With hybrid DFT (HSE06), we obtain for an added F atom (bonded to 1 Al at 1.74 Å and 1 Ga at 1.93 Å with an angle of 112°; 1.0 Å into the amorphous Al2O3 from the interface) at an O vacancy with added 2 F (charge 0; 2.4 Å into the amorphous Al2O3 from the interface) in a stack of bilayer of a-Al2O3 on top of a-InGaZnO4 (remark: one small model of the interface) a q_F (IAO, ground state) of -0.47 e.
With hybrid DFT (HSE06), we obtain for an added F atom (bonded to 1 Si at 1.64 Å and 1 In at 2.30 Å with an angle of 130°; 0.5 Å into the amorphous SiO2 from the interface) at an O vacancy with added F (charge +1; 0.5 Å into the amorphous SiO2 from the interface) in a stack of a-SiO2 on a-InGaZnO4 (model 2) (remark: one small model of the interface; includes a wider rearrangement of the stack) a q_F (IAO, ground state) of -0.50 e.